Simulation summary

According to r2SCAN+rVV10, a surface Hf atom (bonded to 7 O, and to S of the adsorbate; 1.5 Å below the adsorbate-free surface's top heavy atom) beside reacted MeSH (split into CH3S (on Hf) and H (on O)) on bare monoclinic HfO2(-111) (coverage 0.76 per nm²) (remark: other products may be lower) has a length of the shortest hafnium–oxygen bond of 2.05 angstrom, a maximum Hf–O bond length of 2.26 angstrom and a substrate–adsorbate bond distance d(Hf–S) of 3.12 angstrom.